Computed values

Task: estimate the r²SCAN result for HfRhPt in P6<sub>3</sub>/mmc.
Answer: density of states at the Fermi level 0.56 per eV per atom